Simulation summary

1. Mg3Y4Sn (R-3m): PET-OMAD-S (machine-learned potential) volume 25.9 Å³/atom
2. TiFe4Zn (F-43m): PET-OMat-S (machine-learned potential) bulk modulus 145 GPa
3. TiAs2O6F2 (P-3m1): evGW0@r2SCAN calculated smallest direct gap 5.392 eV
4. Ir2NiSn (P4/mmm), on the lattice of Co2NiSn: PBEsol+SOC density of states within about 0.2 eV of the Fermi level 0.709 states/eV per atom, largest spin moment on one atom 0.000 μB